Ba5Ga5Sn intermetallic in P-6m2, -2.4% (0001) biaxial strain; DFT-r2SCAN; density of states within about 0.4 eV of the Fermi level 0.394 states/eV per atom; energy relative to the unstrained cell 7.032 meV/atom; mean in-plane stress, positive in tension -1.270 GPa
La2TbAg intermetallic in I4/mmm; DFT-PBEsol; volume 28.8 Å³ per atom